{"formula": "2H-germanium carbide", "xc": "PBEsol", "C44 [GPa]": 127.4, "ν_H": 0.175, "Vickers hardness predicted by an empirical model [GPa]": 23.28, "speed of sound (longitudinal, polycrystalline) [km/s]": 8.128, "shear sound speed (polycrystalline) [km/s]": 5.103, "Debye temperature from elastic constants [K]": 733.4}
{"formula": "Nb2AgRuIr2Cu2", "sg": "#47", "case": "1/1 SL", "xc": "LDA", "density of states N(E) averaged over approximately E_F ± 0.4 eV [states/eV per atom]": 0.638}
{"formula": "LuScSe4", "sg": "P4mm", "case": "1 + 1 superlattice", "xc": "HSE06", "remark": "doubtful: it includes the strain energy of another functional's geometry", "formation energy [eV atom⁻¹]": -1.51}
{"formula": "Ag2Au2SnGeO4", "sg": "#5", "case": "1/1 SL", "xc": "r2SCAN", "ρ [g/cc]": 8.739, "avg. NN distance r_NN [angstrom]": 2.044, "lattice parameter along the a axis [angstrom]": 8.076, "unit cell dimension b [angstrom]": 9.117, "c lattice constant [angstrom]": 5.764, "cell angle beta (conventional cell) [deg]": 129.2}